DFT results

According to EAM (force field), Co<sub>3</sub>NiFe<sub>4</sub> in Im-3m, #229 (remark: without LO-TO splitting) has a maximum zone-center phonon frequency (no LO-TO splitting) of 319 cm⁻¹.
At the DFT (PBE) level, TiTaRu<sub>2</sub> in P4/mmm, #123 (keeping the TiWRu<sub>2</sub> lattice) (remark: without LO-TO splitting) shows a maximum zone-center phonon frequency (no LO-TO splitting) of 286 cm⁻¹.
According to DFT-LDA, TiMoN<sub>2</sub> in P-3m1, #164 (remark: without LO-TO splitting) has a maximum zone-center phonon frequency (no LO-TO splitting) of 642 cm⁻¹.
At the MACE-MPA-0 (machine-learned potential) level, CaCl2-type CaBr<sub>2</sub> in Pnnm, #58 (remark: doubtful; without LO-TO splitting) shows a maximum zone-center phonon frequency (no LO-TO splitting) of 196 cm⁻¹.
According to SevenNet-0 (machine-learned potential), Ca2NiVO6 in P4/mmm (remark: without LO-TO splitting) has a maximum zone-center phonon frequency (no LO-TO splitting) of 631 cm⁻¹.
At the PET-OMAD-S (machine-learned potential) level, a sheet of ZnGeI6 (remark: without LO-TO splitting) shows a maximum zone-center phonon frequency (no LO-TO splitting) of 190 cm⁻¹.
At the MACE-MPA-0 (machine-learned potential) level, CoIrNiSi<sub>6</sub> in P3m1, #156 (remark: without LO-TO splitting) shows a maximum zone-center phonon frequency (no LO-TO splitting) of 360 cm⁻¹.
At the r2SCAN meta-GGA level, ordered Mg<sub>0.5</sub>Zn<sub>0.5</sub>O in Pmc2<sub>1</sub>, #26 (uniaxial [100] strain of +1%) (remark: without LO-TO splitting) shows a maximum zone-center phonon frequency (no LO-TO splitting) of 554 cm⁻¹.
At the MACE-MPA-0 (machine-learned potential) level, BaAl<sub>2</sub>PbO<sub>6</sub> in P4/mmm, #123 (remark: without LO-TO splitting) shows a maximum zone-center phonon frequency (no LO-TO splitting) of 616 cm⁻¹.
At the DFT (PBEsol) level, Li<sub>2</sub>MgPb in P6<sub>3</sub>/mmc, #194 (remark: without LO-TO splitting) shows a maximum zone-center phonon frequency (no LO-TO splitting) of 352 cm⁻¹.
According to r2SCAN meta-GGA, B<sub>2</sub>NAs in P-4m2, #115 (remark: without LO-TO splitting) has a maximum zone-center phonon frequency (no LO-TO splitting) of 861 cm⁻¹.
At the MACE-MPA-0 (machine-learned potential) level, Sn2Si6C7Ge in P3m1 (remark: without LO-TO splitting) shows a maximum zone-center phonon frequency (no LO-TO splitting) of 823 cm⁻¹.